Formula	Space group	System	Functional	Remark	Result
Os (osmium)	P6₃/mmc	unsupported 1.08-nm-thick nanosheet with (0001) faces, made, slab of 5 atomic layers, ordered H adlayer (7.7 atoms/nm²) on the top surface	PBEsol on rescaled r2SCAN geometries	-	density of states at the Fermi level (per atom of the conductor) 1.05 states/(eV atom)
Ru (elemental ruthenium)	P6₃/mmc	randomly distributed W_Ru substitutional defects, 3.1 for every 100 atomic sites of the perfect crystal	r2SCAN on PBEsol geometries	-	density of states at the Fermi level 0.79 states/(eV atom)
Al (aluminium)	Fm3̄m	randomly distributed Pt_Al substitutional defects, 12.0 for every 100 atomic sites of the perfect crystal	LDA on PBEsol geometries	-	density of states at the Fermi level 0.36 states/(eV atom)
Mo (molybdenum)	Im3̄m	randomly distributed Ar_Mo substitutional defects, 3.0 for every 100 atomic sites of the perfect crystal	LDA on PBEsol geometries	-	density of states at the Fermi level 0.60 states/(eV atom)
Al3Ir	P63/mmc	free-standing 0.83 nm thick (10-10) film, 7 atomic layers, both faces Al-terminated	PBEsol + non-self-consistent spin-orbit coupling on rescaled r2SCAN geometries	-	density of states at the Fermi level 0.245 states/(eV atom)
amorphous solid Co₃₅Ti₆₅	-	melt-and-quench model, FM starting guess for the moments	r2SCAN on PBEsol geometries	this functional tends to overestimate metals' moments; a learned potential made the glass	density of states at the Fermi level 0.98 states/(eV atom)
CoSi (cobalt monosilicide)	P2₁3	unsupported 0.76-nm-thick nanosheet with (111) faces, made, H-covered top face (3 atoms per nm², ordered), Co termination cut 0.71 Å above the next Si layer, opposite face unlike it, 12 atomic planes	RPBE on rescaled r2SCAN geometries	functionals differ widely on its moments	density of states at the Fermi level (per atom of the conductor) 0.614 states/(eV atom)
PdSi (palladium monosilicide)	Pnma	freestanding 1.36-nm-diameter nanowire oriented along the [010] direction, modeled as a periodic Pd₁₇Si₁₇ cell of 34 atoms	PBEsol on rescaled r2SCAN geometries	-	density of states at the Fermi level 0.447 states/(eV atom)
Ir (iridium)	Fm3̄m	unsupported 3.11-nm-thick nanosheet with (111) faces, made, slab of 14 atomic layers, ordered N adlayer (7.8 atoms/nm²) on the top surface	PBEsol + non-self-consistent spin-orbit coupling on rescaled r2SCAN geometries	-	density of states at the Fermi level (per atom of the conductor) 0.955 states/(eV atom)
Ni (nickel)	Fm3̄m	unsupported 0.69-nm-thick nanosheet with (100) faces, made, number of atomic layers N = 4	PBEsol	-	density of states at the Fermi level 1.79 states/(eV atom)
amorphous solid Ni₃₆Al₂₄C₄₀	-	prepared by the melt-quenching technique	r2SCAN on PBEsol geometries	some light atoms bonded to each other; not fully relaxed; a learned potential made the glass	density of states at the Fermi level 0.29 states/(eV atom)
OsAl	Pm3̄m	freestanding 0.81-nm-diameter nanowire oriented along the [111] direction, modeled as a periodic Al₁₀Os₁₀ cell of 20 atoms	r2SCAN	partly reconstructed from the ideal cut; magnetic here, unlike the bulk, perhaps spuriously; functionals differ widely on its moments; another spin state competes; another spin state is nearly tied, and may conduct very differently	density of states at the Fermi level 0.474 states/(eV atom)